DFT results

Q: What does r²SCAN+U give for Cu₂FeO₄ (space group I4₁/amd)?
A: The spontaneous magnetization is 0.60 T and the spin polarisation P(E_F) is -99 %.